Task: estimate the PBEsol result for Fe3Pt2 (P4/mmm, no. 123) (ferromagnetic configuration).
Answer: vt (polycrystal) 2.557 km/s and Debye temperature from elastic wave velocities 362.1 K

Task: estimate the r²SCAN result for NbAl (Cmmm, no. 65).
Answer: vt (polycrystal) 3.494 km/s and Debye temperature from elastic wave velocities 454.7 K

Task: estimate the PBEsol result for In2GaAl2P5 (R3m).
Answer: vt (polycrystal) 3.247 km/s and Debye temperature from elastic wave velocities 382.8 K

Q: What does SevenNet-0 (machine-learned potential) give for TiVO4 (C2/c, no. 15)?
A: The vt (polycrystal) is 3.504 km/s and the Debye temperature from elastic wave velocities is 535.8 K.

Task: estimate the LDA result for rock-salt mercuric telluride.
Answer: vt (polycrystal) 1.548 km/s and Debye temperature from elastic wave velocities 174.1 K
Experiment gives HgTe (sphalerite, F-43m) a Debye temperature of 141 K.

Q: What does PBE give for CaCdSSe (Pmm2, no. 25)?
A: The vt (polycrystal) is 1.541 km/s and the Debye temperature from elastic wave velocities is 166.1 K.

Task: estimate the PBEsol result for CSi4 (C2/m, no. 12).
Answer: vt (polycrystal) 5.195 km/s and Debye temperature from elastic wave velocities 686.4 K

Q: What does MACE-MPA-0 (machine-learned potential) give for LaCrTeO6 (P-31m)?
A: The vt (polycrystal) is 2.205 km/s and the Debye temperature from elastic wave velocities is 302.6 K.

Task: estimate the PBEsol result for WO3 (Pm-3m).
Answer: vt (polycrystal) 4.341 km/s and Debye temperature from elastic wave velocities 600.0 K
Experimentally, WO3 (phase not stated) has a Debye temperature of 380 K (1 to 55 K, calorimetric, heat capacity).

Q: What does PBE+D3(BJ) give for ordered InSe0.25S0.75 (P1, no. 1)?
A: The vt (polycrystal) is 1.891 km/s and the Debye temperature from elastic wave velocities is 217.4 K.

Q: What does PBEsol give for KYSn2O6 (Fm-3m, no. 225)?
A: The vt (polycrystal) is 3.938 km/s and the Debye temperature from elastic wave velocities is 555.5 K.

Q: What does PET-MAD-S 1.6 (machine-learned potential) give for HfZrVN3 (P-3m1, no. 164) (P-3m1 ordering, 33% unlike pairs)?
A: The vt (polycrystal) is 3.849 km/s and the Debye temperature from elastic wave velocities is 575.3 K.